DFT results

Formula; Case; Theory; Remark; log10 of the gas-surface reaction rate in s⁻¹ per free site at a reactant gas pressure of 1 Torr and 100 °C; log10 of the gas-surface reaction rate in s⁻¹ per free site at a reactant gas pressure of 1 Torr and 200 °C; log10 of the gas-surface reaction rate in s⁻¹ per free site at a reactant gas pressure of 1 Torr and 300 °C; log10 of the gas-surface reaction rate in s⁻¹ per free site at a reactant gas pressure of 1 Torr and 400 °C
silanol-terminated SiO2(101) in the α-cristobalite structure, α_OH = 4.9 OH/nm² (single silanols only); "reaction O-Ni(C5H5)* + H2O → O-Ni(OH)* + CpH (co-reactant's ligand exchange; following O-H* + NiCp2 → O-Ni(C5H5)* + CpH; the grafted Ni is bonded to one O of the surface), 1.63 nm² cell"; transition-state theory on RPBE//r2SCAN+rVV10; "r2SCAN+rVV10 missed its lab check on barriers; a higher saddle may lie on the way"; -14.7; -11.3; -9.0; -7.4